DFT results

Within r²SCAN+rVV10, As2Se2S (R-3m) is found to have an electrons per atom (filled shells, As 4s) of 1.9, a band centre from the valence band top (filled shells, As 4s) of -10.41 eV, an electrons per atom (filled shells, As 4p) of 2.7, an electrons per atom (filled shells, Se 4p) of 4.2, a band centre from the valence band top (filled shells, Se 4p) of -3.14 eV and an electrons per atom (filled shells, S 3p) of 4.5.
TlPuCl5 (C2/c) was studied in r²SCAN+rVV10, where its effective density of valence states at 300 K equals 8.9e+19 per cm³, its distance to the next valence band of its spin equals 0.00 eV and its distance to the valence top of the other spin equals 0.37 eV.